Computed values

formula; method; remark; 0 K dissociation energy [eV]
dissociation of gaseous ZrCl4(OH2)⁺ into ZrCl3(OH2) and Cl⁺; ωB97M-V//ωB97X-D3(BJ); not checked against measurements; 7.53